Relaxed structures from a DFT study of Ga on Al's site at the perfect basal screw dislocation in AlN (P63mc)

They can include metastable forms and reference structures, such as a clean host or a free molecule. Learned potentials proposed many of the starting structures, and made any amorphous part.

The defect in the perfect supercell (Al287GaN288, charge -1), relaxed in r2SCAN:
576
Lattice="16.144 -14.9349 0 16.144 14.9349 0 0 0 12.4276" pbc="T T T"
N 17.938 -12.992 0
Al 14.351 -12.462 0
N 14.35 -10.561 0
N 19.736 -10.553 0
Al 12.556 -9.973 0
Al 17.938 -9.973 0
N 12.556 -8.074 0
N 17.938 -8.072 0
N 23.319 -8.073 0
Al 8.969 -7.486 0
Al 14.349 -7.483 0
Al 19.732 -7.484 0
N 8.969 -5.586 0
N 14.35 -5.583 0
N 19.732 -5.584 0
N 25.113 -5.585 0
Al 7.175 -4.997 0
Al 12.556 -4.995 0
Al 17.938 -4.995 0
Al 23.32 -4.995 0
N 7.175 -3.097 0
N 12.556 -3.096 0
N 17.938 -3.096 0
N 23.319 -3.096 0
N 28.699 -3.097 0
Al 3.593 -2.518 0
Al 8.969 -2.507 0
Al 14.35 -2.507 0
Al 19.731 -2.507 0
Al 25.113 -2.507 0
N 3.634 -0.625 0
N 8.97 -0.607 0
N 14.35 -0.607 0
N 19.731 -0.607 0
N 25.112 -0.607 0
N 30.493 -0.607 0
Ga 1.794 -0.01 0.001
Al 7.177 -0.018 0
Al 12.557 -0.018 0
Al 17.938 -0.018 0
Al 23.319 -0.018 0
Al 28.699 -0.018 0
N 7.175 1.882 0
N 12.556 1.882 0
N 17.938 1.882 0
N 23.319 1.882 0
N 28.701 1.882 0
Al 3.596 2.486 0
Al 8.969 2.471 0
Al 14.35 2.471 0
Al 19.731 2.471 0
Al 25.113 2.471 0
N 8.969 4.371 0
N 14.35 4.371 0
N 19.731 4.37 0
N 25.113 4.371 0
Al 7.175 4.961 0
Al 12.556 4.96 0
Al 17.938 4.959 0
Al 23.319 4.96 0
N 12.556 6.859 0
N 17.938 6.859 0
N 23.319 6.859 0
Al 8.969 7.45 0
Al 14.35 7.447 0
Al 19.731 7.448 0
N 14.349 9.346 0
N 19.732 9.348 0
Al 12.556 9.938 0
Al 17.938 9.937 0
N 17.938 11.838 0
Al 14.35 12.426 0
N 15.247 -13.051 1.554
Al 17.037 -12.449 1.56
N 11.659 -10.563 1.554
N 17.038 -10.552 1.557
Al 15.245 -9.969 1.554
Al 20.63 -9.969 1.555
N 9.866 -8.075 1.554
N 15.245 -8.071 1.554
N 20.629 -8.07 1.554
Al 11.659 -7.485 1.554
Al 17.041 -7.484 1.554
Al 22.423 -7.483 1.554
N 6.279 -5.588 1.554
N 11.659 -5.585 1.554
N 17.041 -5.584 1.554
N 22.423 -5.584 1.554
Al 9.866 -4.996 1.554
Al 15.247 -4.995 1.554
Al 20.629 -4.995 1.553
Al 26.01 -4.996 1.554
N 4.487 -3.102 1.556
N 9.866 -3.096 1.554
N 15.247 -3.096 1.553
N 20.628 -3.095 1.553
N 26.009 -3.096 1.554
Al 6.279 -2.508 1.554
Al 11.659 -2.507 1.554
Al 17.041 -2.507 1.553
Al 22.422 -2.507 1.553
Al 27.803 -2.507 1.554
N 0.873 -0.625 1.593
N 6.285 -0.608 1.557
N 11.66 -0.607 1.554
N 17.041 -0.607 1.554
N 22.422 -0.607 1.554
N 27.802 -0.607 1.554
Al 4.493 -0.017 1.559
Al 9.866 -0.018 1.554
Al 15.247 -0.018 1.554
Al 20.628 -0.018 1.554
Al 26.009 -0.018 1.553
Al 31.382 -0.017 1.558
N 4.485 1.884 1.553
N 9.866 1.882 1.554
N 15.247 1.882 1.553
N 20.628 1.882 1.553
N 26.009 1.882 1.553
Al 6.28 2.472 1.554
Al 11.659 2.471 1.554
Al 17.041 2.471 1.553
Al 22.422 2.471 1.553
Al 27.803 2.472 1.553
N 6.279 4.372 1.554
N 11.659 4.371 1.554
N 17.041 4.37 1.554
N 22.422 4.371 1.554
Al 9.866 4.96 1.554
Al 15.247 4.959 1.554
Al 20.628 4.96 1.553
Al 26.009 4.961 1.554
N 9.866 6.86 1.553
N 15.247 6.859 1.554
N 20.628 6.859 1.553
Al 11.659 7.449 1.554
Al 17.041 7.448 1.554
Al 22.422 7.448 1.554
N 11.659 9.349 1.554
N 17.041 9.348 1.554
Al 15.245 9.935 1.554
Al 20.629 9.935 1.555
N 15.243 11.833 1.554
Al 17.038 12.417 1.558
N 17.937 -13.051 3.107
Al 14.349 -12.463 3.108
N 14.349 -10.562 3.107
N 19.731 -10.561 3.107
Al 12.555 -9.974 3.107
Al 17.938 -9.969 3.109
N 12.556 -8.074 3.107
N 17.938 -8.07 3.108
N 23.319 -8.074 3.107
Al 8.969 -7.486 3.107
Al 14.349 -7.483 3.107
Al 19.732 -7.482 3.108
N 8.969 -5.586 3.107
N 14.35 -5.584 3.107
N 19.732 -5.583 3.107
N 25.113 -5.585 3.107
Al 7.175 -4.997 3.107
Al 12.556 -4.995 3.107
Al 17.938 -4.995 3.107
Al 23.319 -4.996 3.107
N 7.176 -3.097 3.108
N 12.556 -3.096 3.107
N 17.938 -3.095 3.107
N 23.319 -3.096 3.107
N 28.699 -3.097 3.107
Al 3.587 -2.509 3.107
Al 8.969 -2.507 3.107
Al 14.35 -2.507 3.107
Al 19.731 -2.507 3.107
Al 25.113 -2.507 3.107
N 3.588 -0.607 3.107
N 8.971 -0.607 3.108
N 14.35 -0.607 3.107
N 19.731 -0.607 3.107
N 25.112 -0.607 3.107
N 30.488 -0.608 3.111
Al 1.794 -0.016 3.116
Al 7.179 -0.018 3.109
Al 12.557 -0.018 3.107
Al 17.938 -0.018 3.107
Al 23.319 -0.018 3.107
Al 28.697 -0.018 3.109
N 7.176 1.883 3.107
N 12.556 1.882 3.107
N 17.938 1.882 3.107
N 23.319 1.882 3.107
N 28.699 1.882 3.107
Al 3.587 2.473 3.106
Al 8.969 2.472 3.107
Al 14.35 2.471 3.107
Al 19.731 2.471 3.107
Al 25.113 2.471 3.107
N 8.969 4.372 3.107
N 14.35 4.37 3.107
N 19.731 4.37 3.107
N 25.113 4.371 3.107
Al 7.176 4.961 3.107
Al 12.556 4.96 3.107
Al 17.938 4.959 3.107
Al 23.319 4.96 3.107
N 12.556 6.859 3.107
N 17.938 6.859 3.107
N 23.319 6.859 3.107
Al 8.969 7.45 3.107
Al 14.35 7.448 3.107
Al 19.732 7.447 3.107
N 14.349 9.347 3.108
N 19.732 9.346 3.108
Al 12.556 9.938 3.107
Al 17.939 9.935 3.108
N 17.939 11.832 3.11
Al 14.349 12.427 3.107
N 15.247 -13.052 4.66
Al 17.04 -12.462 4.661
N 11.659 -10.563 4.661
N 17.041 -10.562 4.661
Al 15.247 -9.973 4.66
Al 20.629 -9.973 4.661
N 9.865 -8.075 4.66
N 15.247 -8.073 4.66
N 20.629 -8.073 4.661
Al 11.659 -7.485 4.66
Al 17.04 -7.483 4.661
Al 22.422 -7.484 4.66
N 6.278 -5.586 4.661
N 11.659 -5.585 4.661
N 17.041 -5.584 4.661
N 22.422 -5.585 4.66
Al 9.866 -4.996 4.66
Al 15.247 -4.995 4.661
Al 20.629 -4.995 4.661
Al 26.01 -4.996 4.66
N 4.485 -3.097 4.661
N 9.866 -3.096 4.661
N 15.247 -3.095 4.66
N 20.628 -3.095 4.66
N 26.009 -3.096 4.66
Al 6.278 -2.507 4.66
Al 11.66 -2.507 4.66
Al 17.041 -2.507 4.66
Al 22.422 -2.507 4.66
Al 27.803 -2.507 4.661
N 0.896 -0.608 4.665
N 6.279 -0.607 4.661
N 11.66 -0.607 4.661
N 17.041 -0.607 4.66
N 22.422 -0.607 4.66
N 27.801 -0.607 4.661
Al 4.485 -0.018 4.661
Al 9.867 -0.018 4.661
Al 15.247 -0.018 4.66
Al 20.628 -0.018 4.66
Al 26.008 -0.018 4.661
Al 31.39 -0.018 4.661
N 4.484 1.883 4.66
N 9.866 1.882 4.661
N 15.247 1.882 4.66
N 20.628 1.882 4.66
N 26.009 1.882 4.66
Al 6.278 2.472 4.66
Al 11.66 2.471 4.66
Al 17.041 2.471 4.66
Al 22.422 2.471 4.66
Al 27.803 2.472 4.661
N 6.278 4.372 4.66
N 11.66 4.371 4.661
N 17.041 4.37 4.66
N 22.422 4.37 4.66
Al 9.866 4.96 4.66
Al 15.247 4.959 4.66
Al 20.628 4.959 4.661
Al 26.009 4.961 4.66
N 9.866 6.86 4.66
N 15.247 6.859 4.661
N 20.629 6.859 4.661
Al 11.659 7.449 4.66
Al 17.04 7.448 4.661
Al 22.422 7.449 4.66
N 11.659 9.349 4.661
N 17.04 9.347 4.661
Al 15.247 9.938 4.66
Al 20.628 9.938 4.66
N 15.247 11.838 4.66
Al 17.041 12.427 4.661
N 17.938 -13.052 6.214
Al 14.35 -12.463 6.214
N 14.35 -10.563 6.214
N 19.732 -10.563 6.214
Al 12.556 -9.974 6.214
Al 17.938 -9.973 6.214
N 12.556 -8.074 6.214
N 17.938 -8.073 6.214
N 23.319 -8.074 6.214
Al 8.969 -7.485 6.214
Al 14.35 -7.484 6.214
Al 19.732 -7.484 6.214
N 8.969 -5.586 6.214
N 14.35 -5.585 6.214
N 19.731 -5.584 6.214
N 25.113 -5.585 6.214
Al 7.175 -4.997 6.214
Al 12.556 -4.996 6.214
Al 17.938 -4.995 6.214
Al 23.319 -4.996 6.214
N 7.176 -3.097 6.214
N 12.557 -3.096 6.214
N 17.938 -3.095 6.214
N 23.319 -3.096 6.214
N 28.7 -3.097 6.214
Al 3.588 -2.508 6.214
Al 8.969 -2.507 6.214
Al 14.35 -2.507 6.214
Al 19.732 -2.506 6.214
Al 25.112 -2.507 6.214
N 3.588 -0.607 6.214
N 8.97 -0.607 6.214
N 14.351 -0.607 6.214
N 19.731 -0.607 6.214
N 25.111 -0.607 6.214
N 30.492 -0.607 6.214
Al 1.794 -0.018 6.214
Al 7.176 -0.018 6.214
Al 12.557 -0.018 6.214
Al 17.938 -0.018 6.214
Al 23.318 -0.018 6.214
Al 28.699 -0.018 6.214
N 7.175 1.882 6.214
N 12.557 1.882 6.214
N 17.938 1.882 6.214
N 23.318 1.882 6.214
N 28.7 1.882 6.214
Al 3.588 2.472 6.214
Al 8.969 2.471 6.214
Al 14.35 2.471 6.214
Al 19.731 2.47 6.214
Al 25.112 2.471 6.214
N 8.969 4.371 6.214
N 14.35 4.37 6.214
N 19.731 4.37 6.214
N 25.112 4.371 6.214
Al 7.175 4.961 6.214
Al 12.556 4.96 6.214
Al 17.938 4.959 6.214
Al 23.319 4.96 6.214
N 12.556 6.86 6.214
N 17.938 6.859 6.214
N 23.319 6.86 6.214
Al 8.969 7.45 6.214
Al 14.35 7.449 6.214
Al 19.732 7.448 6.214
N 14.35 9.348 6.214
N 19.732 9.348 6.214
Al 12.556 9.938 6.214
Al 17.938 9.937 6.214
N 17.938 11.837 6.214
Al 14.35 12.427 6.214
N 15.247 -13.052 7.767
Al 17.04 -12.462 7.766
N 11.659 -10.563 7.767
N 17.041 -10.562 7.767
Al 15.247 -9.973 7.767
Al 20.629 -9.973 7.767
N 9.865 -8.075 7.767
N 15.247 -8.073 7.767
N 20.629 -8.073 7.767
Al 11.659 -7.485 7.767
Al 17.04 -7.483 7.767
Al 22.422 -7.485 7.767
N 6.278 -5.586 7.767
N 11.659 -5.585 7.767
N 17.041 -5.584 7.767
N 22.422 -5.585 7.767
Al 9.866 -4.996 7.767
Al 15.247 -4.995 7.767
Al 20.628 -4.995 7.767
Al 26.009 -4.996 7.767
N 4.485 -3.097 7.767
N 9.866 -3.096 7.767
N 15.247 -3.095 7.767
N 20.628 -3.095 7.767
N 26.009 -3.096 7.767
Al 6.279 -2.508 7.767
Al 11.66 -2.507 7.767
Al 17.041 -2.507 7.767
Al 22.422 -2.507 7.767
Al 27.803 -2.507 7.767
N 0.896 -0.608 7.763
N 6.279 -0.607 7.767
N 11.66 -0.607 7.767
N 17.041 -0.607 7.767
N 22.422 -0.607 7.767
N 27.801 -0.607 7.766
Al 4.485 -0.018 7.767
Al 9.867 -0.018 7.767
Al 15.247 -0.018 7.767
Al 20.628 -0.018 7.767
Al 26.008 -0.018 7.767
Al 31.39 -0.018 7.767
N 4.484 1.883 7.768
N 9.866 1.882 7.767
N 15.247 1.882 7.767
N 20.628 1.882 7.767
N 26.009 1.882 7.767
Al 6.278 2.472 7.767
Al 11.66 2.471 7.767
Al 17.041 2.471 7.767
Al 22.422 2.471 7.767
Al 27.803 2.472 7.767
N 6.278 4.372 7.767
N 11.659 4.371 7.767
N 17.041 4.37 7.767
N 22.422 4.37 7.767
Al 9.866 4.96 7.767
Al 15.247 4.959 7.767
Al 20.628 4.959 7.767
Al 26.009 4.961 7.767
N 9.866 6.86 7.767
N 15.247 6.859 7.767
N 20.629 6.859 7.767
Al 11.659 7.449 7.767
Al 17.041 7.448 7.767
Al 22.422 7.449 7.767
N 11.659 9.349 7.767
N 17.04 9.347 7.767
Al 15.247 9.938 7.767
Al 20.628 9.938 7.767
N 15.247 11.838 7.767
Al 17.041 12.427 7.767
N 17.937 -13.051 9.321
Al 14.349 -12.463 9.32
N 14.349 -10.562 9.32
N 19.731 -10.561 9.321
Al 12.555 -9.974 9.32
Al 17.938 -9.969 9.319
N 12.556 -8.074 9.32
N 17.938 -8.07 9.32
N 23.319 -8.074 9.32
Al 8.969 -7.486 9.321
Al 14.349 -7.483 9.32
Al 19.732 -7.482 9.32
N 8.969 -5.586 9.321
N 14.35 -5.584 9.32
N 19.732 -5.583 9.32
N 25.113 -5.585 9.321
Al 7.175 -4.997 9.321
Al 12.556 -4.995 9.321
Al 17.938 -4.995 9.321
Al 23.319 -4.996 9.321
N 7.176 -3.097 9.32
N 12.556 -3.096 9.321
N 17.938 -3.095 9.321
N 23.319 -3.096 9.321
N 28.699 -3.097 9.32
Al 3.587 -2.509 9.321
Al 8.969 -2.507 9.32
Al 14.35 -2.507 9.321
Al 19.731 -2.507 9.321
Al 25.113 -2.507 9.321
N 3.588 -0.607 9.321
N 8.971 -0.607 9.32
N 14.35 -0.607 9.321
N 19.731 -0.607 9.321
N 25.112 -0.607 9.321
N 30.488 -0.608 9.317
Al 1.794 -0.017 9.312
Al 7.178 -0.018 9.319
Al 12.557 -0.018 9.321
Al 17.938 -0.018 9.321
Al 23.319 -0.018 9.321
Al 28.697 -0.018 9.319
N 7.176 1.883 9.32
N 12.556 1.882 9.321
N 17.938 1.882 9.321
N 23.319 1.882 9.321
N 28.699 1.882 9.32
Al 3.587 2.473 9.321
Al 8.97 2.472 9.32
Al 14.35 2.471 9.321
Al 19.731 2.471 9.321
Al 25.113 2.471 9.321
N 8.969 4.372 9.321
N 14.35 4.37 9.321
N 19.731 4.37 9.321
N 25.113 4.371 9.321
Al 7.176 4.961 9.32
Al 12.556 4.96 9.321
Al 17.938 4.959 9.321
Al 23.319 4.96 9.321
N 12.556 6.859 9.321
N 17.938 6.859 9.321
N 23.319 6.859 9.32
Al 8.969 7.45 9.321
Al 14.35 7.448 9.32
Al 19.732 7.447 9.32
N 14.349 9.347 9.32
N 19.732 9.346 9.32
Al 12.556 9.938 9.32
Al 17.938 9.934 9.319
N 17.939 11.832 9.318
Al 14.349 12.427 9.32
N 0.874 -0.625 10.835
N 15.247 -13.051 10.874
Al 17.037 -12.449 10.868
N 11.659 -10.563 10.874
N 17.038 -10.553 10.87
Al 15.245 -9.969 10.873
Al 20.63 -9.969 10.873
N 9.866 -8.075 10.874
N 15.245 -8.071 10.874
N 20.629 -8.07 10.873
Al 11.659 -7.485 10.874
Al 17.041 -7.484 10.874
Al 22.423 -7.483 10.874
N 6.279 -5.588 10.874
N 11.659 -5.585 10.874
N 17.041 -5.584 10.874
N 22.423 -5.584 10.874
Al 9.866 -4.996 10.874
Al 15.247 -4.995 10.874
Al 20.629 -4.995 10.874
Al 26.01 -4.996 10.874
N 4.487 -3.102 10.871
N 9.866 -3.096 10.874
N 15.247 -3.096 10.874
N 20.628 -3.095 10.874
N 26.009 -3.096 10.874
Al 6.279 -2.508 10.873
Al 11.659 -2.507 10.874
Al 17.041 -2.507 10.874
Al 22.422 -2.507 10.874
Al 27.803 -2.507 10.874
N 6.285 -0.608 10.871
N 11.66 -0.607 10.874
N 17.041 -0.607 10.874
N 22.422 -0.607 10.874
N 27.802 -0.607 10.874
Al 4.493 -0.017 10.869
Al 9.866 -0.018 10.874
Al 15.247 -0.018 10.874
Al 20.628 -0.018 10.874
Al 26.009 -0.018 10.874
Al 31.382 -0.017 10.87
N 4.485 1.884 10.874
N 9.866 1.882 10.874
N 15.247 1.882 10.874
N 20.628 1.882 10.874
N 26.009 1.882 10.874
Al 6.28 2.472 10.874
Al 11.659 2.471 10.874
Al 17.041 2.471 10.874
Al 22.422 2.471 10.874
Al 27.803 2.472 10.874
N 6.279 4.372 10.874
N 11.659 4.371 10.874
N 17.041 4.37 10.874
N 22.422 4.37 10.874
Al 9.866 4.96 10.874
Al 15.247 4.959 10.874
Al 20.628 4.959 10.874
Al 26.009 4.961 10.874
N 9.866 6.86 10.874
N 15.247 6.859 10.874
N 20.628 6.859 10.874
Al 11.659 7.449 10.874
Al 17.041 7.448 10.874
Al 22.422 7.448 10.874
N 11.659 9.349 10.874
N 17.041 9.348 10.874
Al 15.245 9.935 10.874
Al 20.629 9.935 10.873
N 15.243 11.833 10.874
Al 17.038 12.417 10.87
